## a-In-Ga-O (cation ratio In:Ga = 1:2), In atom (bonded to 5 O; to 6 O without the defect; 2.22 Å from the defect) at an O vacancy (charge 0; the missing O was bonded to 1 In and 2 Ga; nearest metals Ga at 1.6 Å, Ga at 1.7 Å, In at 2.2 Å, In at 3.3 Å and Ga at 3.5 Å)
DFT-r2SCAN results
remark: such values missed their lab check, which had only other elements; a learned potential made the glass
¹¹⁵In NMR quadrupolar coupling parameter C_Q: 297 MHz
asymmetry parameter of the nuclear quadrupole interaction: 0.61

## InGaZnO4 in a low-density amorphous state at 4.75 g/cm³, In atom (bonded to 5 O at 2.09 to 2.24 Å), melt-quench model no. 2, without defects
HSE06 on r2SCAN geometries results
remark: such values missed their lab check, which had only other elements; a learned potential made the glass
¹¹⁵In NMR quadrupolar coupling parameter C_Q: 75 MHz

## amorphous InGaZnO_x (In/Ga/Zn molar ratio 3/1/2), In atom (with a share of the trapped electrons; neighbours O at 2.19, 2.20 and 2.21 Å; nearest metal Zn at 2.75 Å; 1.45 Å from the defect) at an O vacancy (charge 0; the missing O was bonded to 1 In, 1 Ga and 2 Zn; nearest metals In at 1.4 Å, Zn at 1.8 Å, Zn at 2.6 Å, Ga at 3.0 Å and Ga at 3.6 Å)
HSE06 on r2SCAN geometries results
remark: such values missed their lab check, which had only other elements; a learned potential made the glass
¹¹⁵In NMR quadrupolar coupling parameter C_Q: -295 MHz
asymmetry parameter of the nuclear quadrupole interaction: 0.53

## amorphous In-Ga-Zn oxide (In:Ga:Zn = 4:2:3), In atom (bonded to 5 O and 1 H; to 5 O without the defect; 1.93 Å from the defect) at interstitial H (charge -1; as H on metal; nearest metals In at 1.9 Å, In at 1.9 Å, Ga at 2.8 Å, Ga at 2.9 Å and In at 3.2 Å)
LAK on r2SCAN geometries results
remark: such values missed their lab check, which had only other elements; a learned potential made the glass; usually not the lowest form at this charge
¹¹⁵In NMR quadrupolar coupling parameter C_Q: -171 MHz